Calculated properties

r2SCAN+rVV10 run on a-GeAsSe (atomic ratio Ge:As:Se = 42:27:31) (remark: a learned potential made the glass) finished: density ρ = 4.842 g/cm^3, modulus of elasticity = 35.575 GPa, average CN = 3.103, average bond length = 2.465 Å, formation energy per atom (E_form) = -0.024 eV atom⁻¹
r2SCAN+rVV10 run on amorphous In58Ga30Sn12 oxide (remark: a learned potential made the glass) finished: phonon heat capacity Cv(500 K) in the harmonic approximation = 0.455 J/(g K), phonon heat capacity Cv(600 K) in the harmonic approximation = 0.468 J/(g K)